a single Fe adatom at a B step (with a triangular microfacet) of Ti(0001)
functional: transition-state theory on RPBE with PBEsol's prefactor
remark: the same calculation in r2SCAN+rVV10 missed its lab check on barriers; the adatom is metastable, as it's lower once it enters or rearranges the surface; functionals disagree on its spin
Γ_hop per path on the terrace at 25 °C: 1.1e+10 s⁻¹
Γ_hop per path on the terrace at 100 °C: 3.2e+10 s⁻¹
Γ_hop per path on the terrace at 250 °C: 1.2e+11 s⁻¹

isolated Zn atom adsorbed at the B-type ledge of Rh(111) (triangular microfacet geometry)
functional: transition-state theory on RPBE with PBEsol's prefactor
remark: the same calculation in r2SCAN+rVV10 missed its lab check on barriers
Γ_hop per path on the terrace at 25 °C: 6.6e+10 s⁻¹

single Al adatom at an Mg-substituted A-type step of Al(111), with every second edge atom replaced by Mg
functional: transition-state theory on PBEsol with r2SCAN+rVV10's prefactor
remark: the same calculation in r2SCAN+rVV10 missed its lab check on barriers; the adatom is metastable, as it's lower once it enters or rearranges the surface; the added element's arrangement is assumed; only a scale, as the barrier is under 3 kT
Γ_hop per path on the terrace at 100 °C: 3.2e+11 s⁻¹
Γ_hop per path on the terrace at 250 °C: 6.4e+11 s⁻¹
Γ_hop per path on the terrace at 400 °C: 9.5e+11 s⁻¹

single Ni adatom at an A step (with a square microfacet) of Pd(111)
functional: transition-state theory on RPBE with PBEsol's prefactor
remark: the same calculation in r2SCAN+rVV10 missed its lab check on barriers; the slab's magnetism may be an artefact; only a scale, as the barrier is under 3 kT
Γ_hop per path on the terrace at 250 °C: 1.5e+11 s⁻¹
Γ_hop per path on the terrace at 400 °C: 2.9e+11 s⁻¹

single Al adatom at a densely packed step edge of V(110)
functional: transition-state theory on RPBE with PBEsol's prefactor
remark: the same calculation in r2SCAN+rVV10 missed its lab check on barriers; the program warned about an electronic state
Γ_hop per path on the terrace at 25 °C: 2.6e+10 s⁻¹
Γ_hop per path on the terrace at 100 °C: 6.5e+10 s⁻¹

isolated Ru atom adsorbed at the B-type ledge of Au(111) (triangular microfacet geometry)
functional: transition-state theory on RPBE with r2SCAN+rVV10's prefactor
remark: the same calculation in r2SCAN+rVV10 missed its lab check on barriers; a lower site may have been missed; the adatom is metastable, as it's lower once it enters or rearranges the surface; only a scale, as the barrier is under 3 kT
Γ_hop per path on the terrace at 400 °C: 1.8e+11 s⁻¹

single Ni adatom at a densely packed step edge of W(110)
functional: transition-state theory on PBEsol with r2SCAN+rVV10's prefactor
remark: the same calculation in r2SCAN+rVV10 missed its lab check on barriers
Γ_hop per path on the terrace at 25 °C: 1800 s⁻¹
Γ_hop per path on the terrace at 100 °C: 110000 s⁻¹
Γ_hop per path on the terrace at 250 °C: 1.2e+07 s⁻¹
Γ_hop per path on the terrace at 400 °C: 1.7e+08 s⁻¹